crystal, symmetry, method, atomic volume [Å³ per atom]
V₃GaB₈, "P-6m2, no. 187", r²SCAN, 8.5